Computed values

* a-InGaZnO4 model prepared by cooling at 3 K/ps, O atom (neighbours Zn at 1.97 Å (which has 3 O), In at 2.16 Å (6 O), In at 2.22 Å (6 O), In at 2.34 Å (4 O); 2.93 Å from the defect) at an O vacancy with one H 4.1 Å away (charge 0; as H on metal; the missing O was bonded to 1 In, 1 Ga and 1 Zn; the metals nearest to the vacant site are In at 2.2 Å, Zn at 2.3 Å, In at 2.5 Å, Zn at 2.5 Å and Zn at 3.2 Å): LAK on r²SCAN geometries (remark: not checked against measurements; a learned potential made the glass; the structure isn't a minimum in HSE06; it may ionize in a larger cell; this form is never the stable one in HSE06) A_iso(¹⁷O) -79.0 MHz, principal ¹⁷O hyperfine coupling constant of smallest magnitude -73.0 MHz, intermediate-magnitude ¹⁷O A-tensor principal component -73.0 MHz, largest-magnitude ¹⁷O A-tensor principal component -92.0 MHz